{"formula": "zinc-blende gallium(III) arsenide", "sg": "F-43m", "case": "molybdenum interstitial defect (Mo_i)", "xc": "DD-RSH-CAM", "nearest-neighbor Mo-Ga distance (charge state +2) [Å]": 2.57, "nearest-neighbor Mo-Ga distance (charge state +1) [Å]": 2.53, "nearest-neighbor Mo-Ga distance (charge state 0) [Å]": 2.53}
{"formula": "cubic gallium(III) phosphide", "case": "molybdenum interstitial defect (Mo_i)", "xc": "DD-RSH-CAM", "nearest-neighbor Mo-Ga distance (charge state +2) [Å]": 2.53, "nearest-neighbor Mo-Ga distance (charge state +1) [Å]": 2.50, "nearest-neighbor Mo-Ga distance (charge state 0) [Å]": 2.49}